Calculated properties

GGA-PBEsol run on TiSiC2 (P3m1), on the lattice of HfSiC2 finished: hole conductivity effective mass (directional harmonic mean) = 0.709 m₀
GGA-PBE run on Sr4SSe3 (R-3m), +0.5% uniaxial strain along [11-20] finished: hole conductivity effective mass (directional harmonic mean) = 0.464 m₀, ΔE vs. the undeformed cell = 0.125 meV atom⁻¹, uniaxial stress (tension positive) = 0.312 GPa
GGA-PBEsol run on In5AlP3As3 (P3m1) finished: hole conductivity effective mass (directional harmonic mean) = 0.075 m₀, isotropic shear modulus μ (Hill approximation) = 31.37 GPa, Young's modulus (Voigt–Reuss–Hill average) = 80.84 GPa, elastic tensor component C11 = 112.2 GPa, elastic tensor component C12 = 42.83 GPa
GGA-PBE run on GeY2S4 (I-4m2) finished: hole conductivity effective mass (directional harmonic mean) = 0.530 m₀
revPBE run on Sn3SiO8 (Immm) finished: hole conductivity effective mass (directional harmonic mean) = 1.434 m₀
MS2 run on Bi2GaSbTe6, 2D slab, on the lattice of Bi2InSbTe6 finished: hole conductivity effective mass (directional harmonic mean) = 0.735 m₀
DFT-LDA run on CsRbTeI6 (F-43m), +3% uniaxial strain along [001] (remark: doubtful) finished: hole conductivity effective mass (directional harmonic mean) = 0.663 m₀
GGA-PBE run on Ga5AlP3As3 (Pmm2) finished: hole conductivity effective mass (directional harmonic mean) = 0.175 m₀
GGA-PBE run on TiSiO4 (P2) (remark: doubtful) finished: hole conductivity effective mass (directional harmonic mean) = 2.342 m₀
RPBE run on MgBa2TeO6 (Fm-3m) (remark: doubtful) finished: hole conductivity effective mass (directional harmonic mean) = 1.222 m₀
GGA-PBEsol run on InAl2N3 (Cc), -1.5% biaxial strain in the (010) plane finished: hole conductivity effective mass (directional harmonic mean) = 0.750 m₀, ΔE vs. the undeformed cell = 5.708 meV atom⁻¹, average of the two in-plane principal stresses (tension taken as positive) = -5.020 GPa
PBE+D3(BJ)+U run on 6H-ZnS (P63mc) finished: hole conductivity effective mass (directional harmonic mean) = 0.435 m₀; vs expt.: ZnS (phase not stated): hole mass 0.59 m_e
GGA-PBEsol run on InGa5P3As3 (P3m1), at 1.5 GPa finished: hole conductivity effective mass (directional harmonic mean) = 0.109 m₀
rSCAN run on InGaAl2N4 (P3m1) finished: hole conductivity effective mass (directional harmonic mean) = 0.713 m₀
rSCAN run on InSe, sheet, +4% uniaxial strain along a shortest lattice vector, other dimensions held finished: hole conductivity effective mass (directional harmonic mean) = 0.638 m₀
mBJ run on InGaAlSb3 (P3m1) finished: hole conductivity effective mass (directional harmonic mean) = 0.131 m₀
DFT-LDA run on Na6SbAsO8 (P23) finished: hole conductivity effective mass (directional harmonic mean) = 3.957 m₀
GGA-PBE run on CdMgTe2 (P3m1) finished: hole conductivity effective mass (directional harmonic mean) = 0.303 m₀
GGA-PBEsol run on Ba3AlNbO7 (I4mm) (remark: doubtful: the gap is so narrow that the bands may be inverted) finished: hole conductivity effective mass (directional harmonic mean) = 1.443 m₀
GLLB-SC run on Rb5AgTe3 (P-62m), at 4 GPa finished: hole conductivity effective mass (directional harmonic mean) = 1.077 m₀
GGA-PBEsol run on KScTi2O6 (I-42m), at 6 GPa finished: hole conductivity effective mass (directional harmonic mean) = 1.027 m₀
PBEsol+D3 run on Ga2PAs (Pmn2_1), +2% biaxial strain in the (001) plane finished: hole conductivity effective mass (directional harmonic mean) = 0.128 m₀
DFT-LDA run on SrPbTiSnO6 (Pmm2), -1.5% biaxial strain in the (001) plane finished: hole conductivity effective mass (directional harmonic mean) = 0.567 m₀, ΔE vs. the undeformed cell = 5.948 meV atom⁻¹, average of the two in-plane principal stresses (tension taken as positive) = -5.215 GPa
LAK run on In2GaAlO6 (Cm) finished: hole conductivity effective mass (directional harmonic mean) = 2.413 m₀
PBEsol+D3(BJ) run on InGa6AlN8 (Cm), -3% uniaxial strain along [100] finished: hole conductivity effective mass (directional harmonic mean) = 0.492 m₀
GGA-PBEsol run on MgZn3O4 (Amm2) finished: hole conductivity effective mass (directional harmonic mean) = 0.625 m₀
GGA-PBEsol run on PbAl2TiO6 (I-42m) (remark: doubtful) finished: hole conductivity effective mass (directional harmonic mean) = 0.778 m₀
PBE+D3(BJ) run on Ta2Mo2O11 (R-3m), +2.25% uniaxial strain along [11-20] (remark: doubtful) finished: hole conductivity effective mass (directional harmonic mean) = 2.460 m₀
GGA-PBEsol run on ScAlN2 (Cm) finished: hole conductivity effective mass (directional harmonic mean) = 1.129 m₀
GGA-PBE run on LaYAl2O6 (R32), -0.5% biaxial strain in the (0001) plane (remark: doubtful) finished: hole conductivity effective mass (directional harmonic mean) = 1.683 m₀
AM05 run on Ba3Pb2O7 (Fmmm), on the lattice of Ba3Ti2O7 finished: hole conductivity effective mass (directional harmonic mean) = 0.641 m₀
GGA-PBEsol run on InAlO3 (R32), -2.25% biaxial strain in the (11-20) plane (remark: doubtful) finished: hole conductivity effective mass (directional harmonic mean) = 1.265 m₀